We ran r2SCAN with HSE06 band edges on an In_Sn center in barium tin oxide BaSn2O3 [C2/c] and found that its no. of unpaired electrons for defect charge 0 is 1 and its no. of unpaired electrons for defect charge -1 is 0.00.
When a N_Al center in Al11O15N [P1] (site 1a at 0.52 0.24 0.86) is calculated with r2SCAN with HSE06 band edges (remark: further charges may be stable), the no. of unpaired electrons for defect charge -4 is 0.00.
When Ti vacancy in Zn2TiO4 [P4322] is calculated with r2SCAN with HSE06 band edges (remark: further charges may be stable), the no. of unpaired electrons for defect charge +3 is 1, the no. of unpaired electrons for defect charge +2 is 0.00, the no. of unpaired electrons for defect charge +1 is 1, the no. of unpaired electrons for defect charge 0 is 0.00, the no. of unpaired electrons for defect charge -1 is 1 and the no. of unpaired electrons for defect charge -2 is 0.00.
We ran r2SCAN+rVV10 with HSE06 band edges on Cd vacancy in CdZn3Te4 [P-43m] and found that its no. of unpaired electrons for defect charge 0 is 0.00, its no. of unpaired electrons for defect charge -1 is 1 and its no. of unpaired electrons for defect charge -2 is 0.00.